Simulation summary

HSE06-D3(BJ)//r2SCAN+rVV10 with a ωB97M-V cluster correction gives the etch step (*Si)(*SiH)2SiH + HF(g) + H2O(g) → (*Si)(*SiH)2SiF + H2(g) + H2O(g) (HF replacing H, with H2O as the proton's relay) on Si(110) surface with each topmost Si atom bonded to one H atom (1.25 nm² cell) (remark: r2SCAN+rVV10 missed its lab check on barriers) an E_a (from the adsorbed state) of 1.45 eV, a TS energy relative to isolated reactants of 0.81 eV and a reverse barrier from the adsorbed products of 2.03 eV.
r2SCAN+rVV10 predicts that the etch step (*CH2)(*O)2SiF + HF(g) + H2O(g) → (*CH2)(*O)SiF2 + *OH + H2O(g) (HF breaking the Si-O back bond, with H2O as the proton's relay; CH2 in place of one of the site's O neighbours) on SiO₂(101) surface in the α-cristobalite phase with a silanol number of 4.9 OH/nm² (single silanols) (1.63 nm² cell) (remark: this method missed its lab check on barriers) has an E_a (from the adsorbed state) of 1.32 eV, a TS energy relative to isolated reactants of 0.01 eV and a reverse barrier from the adsorbed products of 0.44 eV.